{"compound": "Ta2ZnC", "space_group": "R-3m", "system": "using the Mo2ZnC cell parameters", "method": "PET-OMAD-S (machine-learned potential)", "polycrystalline shear modulus in the Voigt-Reuss-Hill approximation [GPa]": 119.7, "modulus of elasticity (Hill average) [GPa]": 308.6, "elastic constant C11 [GPa]": 438.9, "elastic constant C12 [GPa]": 140.4, "elastic constant C13 [GPa]": 171.5, "elastic constant C33 [GPa]": 351.9}
{"compound": "MoAu3", "space_group": "R-3m", "method": "MACE-MPA-0 (machine-learned potential)", "polycrystalline shear modulus in the Voigt-Reuss-Hill approximation [GPa]": 23.33, "modulus of elasticity (Hill average) [GPa]": 66.53, "elastic constant C11 [GPa]": 197.9, "elastic constant C12 [GPa]": 160.6, "elastic constant C13 [GPa]": 109.4, "elastic constant C33 [GPa]": 199.9}
{"compound": "Cd2Zn2Se3Te", "space_group": "C2", "method": "PET-MAD-S 1.6 (machine-learned potential)", "polycrystalline shear modulus in the Voigt-Reuss-Hill approximation [GPa]": 20.55, "modulus of elasticity (Hill average) [GPa]": 54.25, "νH": 0.320, "longitudinal acoustic velocity (polycrystalline average) [km s⁻¹]": 3.746, "speed of sound (shear waves, polycrystal) [km s⁻¹]": 1.927, "Debye temperature from elastic constants [K]": 214.2}
{"compound": "BaYPd4", "space_group": "F-43m", "method": "PET-OMAD-S (machine-learned potential)", "polycrystalline shear modulus in the Voigt-Reuss-Hill approximation [GPa]": 27.44, "modulus of elasticity (Hill average) [GPa]": 75.63, "elastic constant C11 [GPa]": 130.0, "elastic constant C12 [GPa]": 90.00, "elastic constant C44 [GPa]": 33.93, "νH": 0.378}
{"compound": "SrPtBr6", "space_group": "R-3", "system": "using the SrNiBr6 cell parameters", "method": "PET-OMat-S (machine-learned potential)", "polycrystalline shear modulus in the Voigt-Reuss-Hill approximation [GPa]": 8.13, "modulus of elasticity (Hill average) [GPa]": 22.30, "elastic constant C11 [GPa]": 41.88, "elastic constant C12 [GPa]": 21.42, "elastic constant C13 [GPa]": 21.70, "elastic constant C33 [GPa]": 46.61}
{"compound": "Ba2PbS3", "space_group": "P-3m1", "system": "using the Ba2CaS3 cell parameters", "method": "DFT-r2SCAN", "polycrystalline shear modulus in the Voigt-Reuss-Hill approximation [GPa]": 27.95, "modulus of elasticity (Hill average) [GPa]": 72.29, "elastic constant C11 [GPa]": 92.63, "elastic constant C12 [GPa]": 33.60, "elastic constant C13 [GPa]": 47.20}
{"compound": "NiSe", "space_group": "Cmcm", "method": "MACE-MPA-0 (machine-learned potential)", "polycrystalline shear modulus in the Voigt-Reuss-Hill approximation [GPa]": 22.04, "modulus of elasticity (Hill average) [GPa]": 62.08, "elastic constant C11 [GPa]": 137.6, "elastic constant C12 [GPa]": 105.4, "elastic constant C13 [GPa]": 87.13, "elastic constant C33 [GPa]": 182.1}
{"compound": "Ga7As5Sb2", "space_group": "R3m", "method": "PET-OMAD-S+D3(BJ) (machine-learned potential)", "polycrystalline shear modulus in the Voigt-Reuss-Hill approximation [GPa]": 33.94, "modulus of elasticity (Hill average) [GPa]": 86.46, "elastic constant C11 [GPa]": 114.2, "elastic constant C12 [GPa]": 40.12, "elastic constant C13 [GPa]": 34.04, "elastic constant C33 [GPa]": 128.4}
{"compound": "In3Ga2P3Sb2", "space_group": "Imm2", "method": "SevenNet-0 (machine-learned potential)", "polycrystalline shear modulus in the Voigt-Reuss-Hill approximation [GPa]": 18.08, "modulus of elasticity (Hill average) [GPa]": 48.07, "νH": 0.330, "Vickers hardness HV from an empirical formula [GPa]": 2.730, "longitudinal acoustic velocity (polycrystalline average) [km s⁻¹]": 3.790, "speed of sound (shear waves, polycrystal) [km s⁻¹]": 1.911}
{"compound": "NbCo2Pt", "space_group": "P4/mmm", "method": "SevenNet-0 (machine-learned potential)", "polycrystalline shear modulus in the Voigt-Reuss-Hill approximation [GPa]": 52.15, "modulus of elasticity (Hill average) [GPa]": 143.7, "elastic constant C11 [GPa]": 310.7, "elastic constant C12 [GPa]": 217.2, "elastic constant C13 [GPa]": 142.0, "elastic constant C33 [GPa]": 213.2}
{"compound": "BaCo2Si", "space_group": "P63/mmc", "method": "DFT-r2SCAN", "remark": "doubtful", "polycrystalline shear modulus in the Voigt-Reuss-Hill approximation [GPa]": 30.82, "modulus of elasticity (Hill average) [GPa]": 81.93, "elastic constant C11 [GPa]": 201.3, "elastic constant C12 [GPa]": 77.63, "elastic constant C13 [GPa]": 16.82, "elastic constant C33 [GPa]": 130.4}
{"compound": "Ba2AuN", "space_group": "Cmcm", "method": "MACE-MPA-0 (machine-learned potential)", "polycrystalline shear modulus in the Voigt-Reuss-Hill approximation [GPa]": 11.36, "modulus of elasticity (Hill average) [GPa]": 30.87, "relative energy E_rel (reference: R-3m structure) [meV/atom]": -13.29, "νH": 0.359, "longitudinal acoustic velocity (polycrystalline average) [km s⁻¹]": 2.708, "speed of sound (shear waves, polycrystal) [km s⁻¹]": 1.270}
{"compound": "Cu2InO4", "space_group": "I41/a", "method": "MACE-MPA-0 (machine-learned potential)", "polycrystalline shear modulus in the Voigt-Reuss-Hill approximation [GPa]": 51.61, "modulus of elasticity (Hill average) [GPa]": 137.4, "elastic constant C11 [GPa]": 216.1, "elastic constant C12 [GPa]": 98.74, "elastic constant C13 [GPa]": 86.35, "elastic constant C33 [GPa]": 250.5}
{"compound": "RbHgTlCl6", "space_group": "P312", "method": "DFT-r2SCAN", "polycrystalline shear modulus in the Voigt-Reuss-Hill approximation [GPa]": 4.18, "modulus of elasticity (Hill average) [GPa]": 11.48, "elastic constant C11 [GPa]": 30.77, "elastic constant C12 [GPa]": 19.96, "elastic constant C13 [GPa]": 11.59}
{"compound": "KZnP", "space_group": "P-6m2", "method": "BEEF-vdW", "polycrystalline shear modulus in the Voigt-Reuss-Hill approximation [GPa]": 25.11, "modulus of elasticity (Hill average) [GPa]": 61.19, "elastic constant C11 [GPa]": 106.8, "elastic constant C12 [GPa]": 28.83, "elastic constant C13 [GPa]": 7.43}
{"compound": "TiP", "space_group": "Fm-3m", "system": "using the ScP cell parameters", "method": "MACE-MPA-0 (machine-learned potential)", "polycrystalline shear modulus in the Voigt-Reuss-Hill approximation [GPa]": 49.01, "modulus of elasticity (Hill average) [GPa]": 107.8, "elastic constant C11 [GPa]": 114.5, "elastic constant C12 [GPa]": 10.11, "elastic constant C44 [GPa]": 46.98, "νH": 0.100}